When a neutral Te vacancy in Zr2SnSiTe2 (P-4m2) (24-atom cell, from the pure elements) is calculated with r2SCAN, the E<sub>f</sub> is 3.04 eV.
We ran HISS+SOC on BaAgSbSe3 (P21/m) and found that its calculated electronic band gap is 1.56 eV.
When a (001)-oriented monoclinic Co<sub>2</sub>PtNi<sub>2</sub> surface (#12) (slab thickness = 4.0 Å) is calculated with HSE06 (remark: doubtful: it includes the strain energy of another functional's geometry), the surface formation energy is 1.82 J m-2.
When monoclinic Fe<sub>2</sub>Pt<sub>2</sub>Ni<sub>7</sub> (#12) is calculated with r2SCAN, the E<sub>f</sub> is -0.09 eV/atom.
When orthorhombic RbGd<sub>2</sub>CuS<sub>4</sub> (#63) is calculated with HSE03, the calculated largest energy gap near the Fermi level is 1.602 eV, the calculated E<sub>gap</sub> (HOMO-LUMO) is 1.602 eV and the highest spin magnetic moment among all atomic sites is 7.012 Bohr magnetons.
We ran PBEsol on the (001) surface of α-AgVO3 (C2/c) (10.6 Å film) and found that its ionization potential (IP) is 6.97 eV.
We ran r2SCAN+SOC on a (001)-oriented orthorhombic SrCaInN surface (#63) (slab thickness = 7.4 Å) and found that its work function is 3.09 eV.
We ran LDA on a sheet of monoclinic Sb<sub>3</sub>Se<sub>4</sub> (#12) (1 monolayer) and found that its work function is 4.60 eV.
We ran LDA on a (001)-oriented tetragonal ThPt<sub>2</sub> surface (#139) (slab thickness = 21.5 Å) (remark: doubtful: it includes the strain energy of another functional's geometry) and found that its surface formation energy is 1.30 J m-2.
When L12 Pd<sub>3</sub>Sn is calculated with PBEsol+DMFT, the largest lasting magnetic moment of any d shell in the paramagnetic regime is 0.000 Bohr magnetons and the largest instantaneous d-shell magnetic moment is 0.674 Bohr magnetons.
We ran LDA+SOC on a (110)-oriented tetragonal ordered YTe<sub>0.5</sub>Se<sub>0.5</sub> surface (#99) (slab thickness = 14.5 Å) and found that its work function is 3.16 eV.
When monoclinic Cd<sub>2</sub>HgSeTe<sub>2</sub> (#8) is calculated with PET-OMAD-S (machine-learned potential) (remark: without LO-TO splitting), the ω<sub>max</sub>(Γ) is 175 cm⁻¹.
When a (10-10)-oriented trigonal Mg<sub>2</sub>ScPd<sub>2</sub> surface (#164) (slab thickness = 11.7 Å) is calculated with r2SCAN, the work function is 3.85 eV.
We ran r2SCAN on a (100)-oriented tetragonal CaMnFeSi<sub>2</sub> surface (#119) (slab thickness = 3.8 Å) and found that its surface formation energy is 1.48 J m-2.
We ran PBEsol on a neutral Ta vacancy (site 1 of 2) in ZrTa3C4 (R-3m) (32-atom cell, from the pure elements) and found that its E<sub>f</sub> is 5.85 eV.
We ran PBEsol on a (11-20)-oriented hexagonal CaNbB<sub>4</sub> surface (#191) (slab thickness = 4.6 Å) (remark: doubtful) and found that its DOS within ~0.2 eV of E<sub>F</sub> is 0.302 states/eV per atom.
We ran PBEsol on a neutral Rh-on-Sn antisite (site 1 of 3) in Ba2RhIr3Sn4 (P-4m2) (30-atom cell, from the pure elements) and found that its E<sub>f</sub> is 1.60 eV.
We ran LDA on Cu4ScInAl2Se8 (Amm2) and found that its calculated electronic band gap is 0.37 eV.
When the (110) facet of orthorhombic cobalt monoboride (CoB) (#62) (slab thickness = 7.8 Å) is calculated with r2SCAN, the DOS within ~0.2 eV of E<sub>F</sub> is 0.489 states/eV per atom.
We ran r2SCAN on a neutral Hg vacancy (site 4 of 4) in MgHg4SeTe4 (Imm2) (30-atom cell) and found that its mean outward NN displacement Δr around the defect is -0.182 Å and its largest host-atom relaxation distance is 0.283 Å.
When Cd incorporated on the In sublattice (Cd<sub>In</sub>) in hexagonal Ni<sub>3</sub>In (#194) (on 1 of 6 sublattice sites) is calculated with HSE06 (remark: doubtful), the energy of substitution is 0.15 eV.
When the (11-20) surface of VHf2TaC4 (R-3m) (4.7 Å film) is calculated with r2SCAN, the avg. NN distance r<sub>NN</sub> is 2.125 Å, the z<sub>max</sub> − z<sub>min</sub> of the slab's atomic positions is 3.211 Å and the shortest interatomic distance is 2.028 Å.
We ran rVV10 on MnPtSe4 (C2/m) (remark: not the ground state) and found that its volume is 21.6 Å³ per atom.
We ran r2SCAN+D3(BJ) on a neutral Ga antisite on the Te site (Ga<sub>Te</sub>) in a sheet of ordered GaTe<sub>0.5</sub>Se<sub>0.5</sub> (relative to the pure elements, supercell of 32 atoms) (remark: doubtful: it includes the strain energy of another functional's geometry) and found that its E<sub>f</sub> is 2.48 eV.
When a neutral Ga-on-Mg antisite in MgLaCuGa (F-43m) (32-atom cell, from the pure elements) is calculated with PET-OMAD-S (machine-learned potential), the E<sub>f</sub> is -0.05 eV.
We ran LDA on the (110) surface of Ti5Ni3 (P4/mmm) (10.5 Å film) (remark: doubtful: it includes the strain energy of another functional's geometry) and found that its surface formation energy is 2.19 J m-2.
We ran r2SCAN on AgGeAsO5 (C2/c) and found that its cell parameter a is 6.705 Å, its unit-cell edge length b is 8.811 Å and its c-axis length is 6.832 Å.
When the (111) surface of Rh3Ni (Pm-3m) (4.3 Å film) is calculated with LDA (remark: doubtful), the DOS within ~0.2 eV of E<sub>F</sub> is 2.003 states/eV per atom.
We ran HSE06+D3(BJ) on I incorporated on the Te sublattice (I<sub>Te</sub>) (site 1 of 4) in trigonal Hf<sub>3</sub>S<sub>2</sub>Te<sub>4</sub> (#156) (on 1 of 16 sublattice sites) and found that its energy of substitution is -0.46 eV.
When a (10-11)-oriented rhombohedral Ni<sub>3</sub>Si<sub>4</sub> surface (#166) (slab thickness = 9.3 Å) is calculated with MVS, the work function is 5.05 eV.
We ran HSE03 on a neutral Hf vacancy (site 4 of 4) in Hf7ZrN8 (P-1) (32-atom cell) and found that its DOS within ~0.4 eV of E<sub>F</sub> is 0.220 states/eV per atom.
When the (100) surface of MgY4Te5 (I4/m) (9.6 Å film) is calculated with HSE06, the calculated electronic band gap is 0.00 eV.